According to r2SCAN+rVV10, the reaction As-Se + HCl → As-Cl + H-Se of one molecule with one As-Se bond in vitreous As2Se3 (post-reaction structure for one scissile bond (2.42 Å, chosen for a low TS), attacked As center bound to 3 Se, leaving-group Se to 2 As at 105° to the scissile bond) (remark: a learned potential made the glass; the attacked bond doesn't fully break) has an attacked-As Bader charge of 0.72 e, a net Bader charge on the departing Se of 0.00 e, an atoms-in-molecules (AIM) net charge of the molecule's chlorine of -0.60 e and a partial charge (Bader) on the transferred H of 0.01 e.